Computed values

Within r2SCAN ΔSCF on r2SCAN+rVV10 geometries, a surface In atom (bonded to 3 P, and to Cl of the adsorbate; 0.3 Å below the adsorbate-free surface's top heavy atom) beside the adsorbed product of the step TiCl4 → TiCl3* + Cl* on bare InP (110) substrate (areal coverage of 0.68 per square nanometer) (remark: its lab check passed, but had no case like this; its calibration, in a metal, may not carry over; the product may have lower forms) is found to have a core-level In 3d5/2 binding energy (from the vacuum level of the adsorbate-free surface, calibrated to one measured line) of 449.29 eV. The adsorbed product of the step O-HfCl3* + AcOH → O-HfCl2(OAc)* + HCl (earlier: HfCl4 binds at O-H and loses Cl as HCl) on α-cristobalite SiO₂(101) surface with 4.9 single silanol groups per nm² (areal coverage of 0.61 per square nanometer) was studied in r2SCAN on r2SCAN+rVV10 geometries (remark: the product may have lower forms), where its shift of the vacuum level by the adsorbate (relative to the adsorbate-free surface) equals 0.15 eV. A vacancy of O next to interstitial H in monoclinic HfO2 (P21/c) (on the O site with 3 Hf neighbours at a mean 2.08 Å, net spin 0 μB at charge +1 and 1 μB at charge 0) was studied in HISS + one-dimensional multiphonon theory with HSE06 coupling (remark: one charge is never the lowest (negative U); from an extrapolated curve; other routes probably dominate; near or past the s-wave limit, so it only shows fast capture; such values missed their lab check badly, and real capture can be far faster), where its direct multiphonon capture cross-section at 300 K (electron capture at charge +1) equals 1.2e-14 cm². Si(ads) on the Pd (111) facet (1.7 × 10¹⁴ Si atoms/cm², lowest-energy position) was studied in BEEF-vdW on rescaled rev-vdW-DF2 geometries (remark: the same calculation in rev-vdW-DF2 missed its lab check on pure metals), where its adsorption energy (Si taken from solid Si, negative if exothermic) equals -1.11 eV. A Ga atom (bonded to 6 O; 3.01 Å from the defect) at an O vacancy holding one H (charge -1; as H on metal; the missing O was bonded to 3 Ga; nearest metals Ga at 1.9 Å, Ga at 2.0 Å, Ga at 2.2 Å, Ga at 3.0 Å and Ga at 3.2 Å) in amorphous Ga₂O₃ (a-Ga₂O₃) was studied in r2SCAN (remark: such values missed their lab check; a learned potential made the glass; metals trap two of the electrons), where its quadrupole coupling C_Q of ⁷¹Ga equals 14.1 MHz and its field-gradient asymmetry η equals 0.43. Within PBEsol at r2SCAN's lattice, the Be_Si–Oᵢ center in 4H-SiC (P6₃mc) (4H polytype, charge -1, Cs symmetry, local vibrational mode: the 2nd highest of 4, mostly of atoms other than the defect's O and Be) is found to have a harmonic wavenumber of 1000 cm-1. Within r2SCAN, the S_N–Va_Ga center in Ga1 N1 (total spin moment of 1 μB in the -1 charge state and 0 μB in the -2 charge state) (remark: such energies were too low in their lab check) is found to have a vertical emission energy if radiative (electron capture at charge -1) of 0.44 eV, a vertical photoionization energy (electron release from charge -2) of 1.31 eV, a vertical emission energy if radiative (hole capture at charge -2) of 1.05 eV and a vertical photoionization energy (hole release from charge -1) of 1.93 eV. Within r2SCAN+rVV10, the reaction Si2H6(g) → Si2H5* + H* (dissociative adsorption; Si2H5 goes to the Ge atom and H to the B atom) at the two atoms of one dimer (bare Ge and bare B) on bare germanium (001) wafer surface, 2×1 reconstructed (surface supercell of 2.56 nm²) is found to have a zero-point correction to the activation barrier (from the adsorbed state) of -0.04 eV, a zero-point correction to the transition-state energy (relative to the separated reactants) of -0.02 eV and a zero-point correction to the adsorption energy before reaction of 0.02 eV.